Calculated properties

- monoclinic ordered AgAlSe₁.₅Te₀.₅ (C2): GGA-PBEsol formation energy -0.5 eV per atom
- SrAuP (P-6m2): r²SCAN+SOC (remark: doubtful: it includes the strain energy of another functional's geometry) formation energy -1.1 eV per atom
- monoclinic ordered In₀.₇₅Ga₀.₂₅Se₀.₅S₀.₅ (Pm), 2D sheet, 1-layer: r²SCAN+D3(BJ) formation energy -0.6 eV per atom
- orthorhombic AlOCl (Pca2₁), 2D sheet, 1-layer: r²SCAN+rVV10 formation energy -2.6 eV per atom
- monoclinic Co₆Cu (C2/m): r²SCAN formation energy 0.0 eV per atom
- orthorhombic La₃Al₃Si (Imm2): HSE (remark: doubtful: it includes the strain energy of another functional's geometry) formation energy -0.6 eV per atom
- hexagonal YTlSeTe (P6̄m2): r²SCAN formation energy -1.4 eV per atom
- monoclinic SnSi₄Ge₄C (Cm): HSE formation energy 0.2 eV per atom